According to PBEsol on r2SCAN+rVV10 geometries, an m-ZrO2 (001) slab in vacuum (P21/c, 6 cation layers) (O → NH substitution, 2 per 27 Å² on each side) (remark: not checked against measurements; sensitive to the arrangement of H) has an absolute vacuum-level difference between the two surfaces of 0.00 eV.
According to rev-vdW-DF2//r2SCAN+rVV10, bis(ethylcyclopentadienyl)ruthenium adsorbed on a full inhibitor layer of methoxytrimethylsilane (bound by SiMe3(OMe) → SiC4H11O* + ½ H2; 2.5 per nm²) on clean (0001) facet of Ru (supercell area of 1.57 nm²) (remark: not checked against measurements) has an energy of molecular adsorption, with negative values meaning bound of -0.60 eV.
According to ωB97X-D3(BJ), TS(CrO2Cl2 + CH3OH → CrO(CH3O)(OH)Cl2, gas-phase addition) (singlet reaction channel) has a bond-breaking H···O distance of 1.30 Å, a MBO(H–O) for the breaking bond of 0.31, a length of the forming Cr–O bond of 1.99 Å, a Mayer bond order of the forming Cr-O bond of 0.71, a length of the forming H–O bond of 1.12 Å and a Mayer bond order of the forming H-O bond of 0.59.
According to transition-state theory with Eckart tunneling on PBE0-D3(BJ)//ωB97X-D3(BJ), the gas-phase abstraction Ir(EtCp)(chd) + OH → Ir(cyclo[CH2CHCHCHCHCH])(EtCp) + H2O (chd: 1,3-cyclohexadiene) (remark: not checked against measurements; part of the path wasn't followed, so the barrier may be higher; overstated, as the saddle lies below the reactants) has a log10(k_∞/cm³ molecule⁻¹ s⁻¹) at 100 °C of -9.3, a log10(k_∞/cm³ molecule⁻¹ s⁻¹) at 200 °C of -9.4, a log10(k_∞/cm³ molecule⁻¹ s⁻¹) at 300 °C of -9.7 and a log10(k_∞/cm³ molecule⁻¹ s⁻¹) at 400 °C of -10.1.
According to HSE06 on r2SCAN+rVV10 geometries, Sc-doped wurtzite AlN with Sc on 16.7% of cation sites ((0001)-oriented film at +2% biaxial strain, single Al40Sc8N48 special quasirandom structure, lowest unconstrained polarization-switching path found for 48 formula units) (remark: not checked against measurements) has a ΔE_sw (switching barrier) of 65.5 meV per formula unit.
At the RPBE//rev-vdW-DF2 level, the reaction Al(CH3CH(CH2)CH3)3(g) + Ru(EtCp)2(g) → RuAl(s) + 2 cyclo[C(CHCH3)CHCHCHCH](g) + 3/2 CH3CH(CH3)CH3(g) + 3/2 CH3C(CH2)CH3(g) + H2(g) (remark: this method missed its lab check, putting depositions too far uphill) shows a ZPE-uncorrected reaction energy (electronic energies only) of 0.22 eV, a Gibbs reaction energy at 200 °C, all gases at 1 bar each of -3.21 eV, a Gibbs reaction energy at 300 °C, all gases at 1 bar each of -3.84 eV and a Gibbs reaction energy at 400 °C, all gases at 1 bar each of -4.47 eV.
According to DFT-r2SCAN, the 11 O atoms (those within 4 Å of the defect) at interstitial H (charge -1; as H on metal; nearest metals Zn at 1.6 Å, Zn at 1.7 Å, Ga at 2.7 Å, In at 2.9 Å and In at 3.3 Å) in a-InGaZnO4 obtained at a quenching rate of 3 K ps⁻¹ (remark: not checked against measurements; a learned potential made the glass; usually not the lowest form at this charge; without the cell's charged background, about 0.2 eV higher per unit of positive charge) has a mean O 1s ΔBE (initial state, same atoms, defective minus defect-free) of -0.19 eV.
According to rev-vdW-DF2, a single Ge-for-Ta substitution 4.0 Å under the terminating Al plane of Al3Ta(110) (Ge moves off-site on relaxation) has a height of Ge relative to the top atomic plane of the clean surface of -2.90 Å, a shift of Ge from its lattice site of 1.08 Å, a d_min(Ge–Al) of 2.62 Å, a d_min(Ge–Ta) of 3.12 Å, a partial charge on Ge from Bader analysis of -1.32 e and a greatest distance moved by a host atom of 0.77 Å.
According to CCSD(T)//ωB97X-D3(BJ), the gas-phase dissociative ionization e⁻ + InMe3(C2H4) → InMe2(C2H4)⁺ + CH3 + 2 e⁻ (remark: not checked against measurements) has a 0 K thermochemical threshold energy of 8.20 eV.
According to LDA on r2SCAN+rVV10 geometries, a freestanding Hf0.5Zr0.5O2 membrane with (110) faces and 6 cation layers, derived from the tetragonal P42/nmc polymorph (cations ordered in alternating Hf and Zr planes, 2 HF added to each face of the 26 Å² surface cell, Miller indices for a 3.6 × 3.6 × 5.2 Å cell) (remark: not checked against measurements; it may have no barrier to the lower form; sensitive to the arrangement of H; only metastable) has an absolute vacuum-level difference between the two surfaces of 0.00 eV.
According to PBEsol in Quantum ESPRESSO on r2SCAN+rVV10 geometries, a polar Pca2_1 ZrO2(001) slab between the (111) faces of two platinum electrodes shorted together (single-domain slab with 8 cation planes, fcc platinum strained to fit it, atomically abrupt interfaces, polarization measured from the cubic fluorite structure) (remark: the same calculation in HSE06 missed its lab check; the electrode is strained by up to 5.3%; an electrode reconstructed) has an electron injection barrier at the electrode from which the polarization points away of 2.30 eV, an electron barrier height for polarization directed toward the interface of 2.39 eV, an E_F − E_V at the interface that the polarisation points away from of 1.53 eV and a hole barrier height for polarization directed toward the interface of 1.43 eV.
At the DFT-r2SCAN level, the Frank partial of vacancy type in GaP (space group F-43m) (Burgers vector 1/3⟨111⟩, line along ⟨110⟩, fault plane (111), lowest core structure found, dipole array with cores 17 Å apart) (remark: not checked against measurements) shows a min. bond angle (P core) of 83 deg, a widest bond angle at the phosphorus core of 146 deg, a min. ΔV_Voronoi/V_bulk, P core of -7.7 % and a maximum Voronoi volumetric strain of an atom at the P core, relative to bulk of 19.6 %.